DFT results

phosphorus-doped TiO$_2$ (anatase) with titanium vacancies (Ti sites per 16 f.u.: 4 substituted, 1 empty), lowest-energy config. found, stress σ = 0; r2SCAN+rVV10 (remark: this method missed its lab check; the rutile cell can't hold a distortion that may lower it; these methods wrongly put other TiO2 phases below rutile); total energy referenced to the rutile polymorph: 24.5 meV per formula unit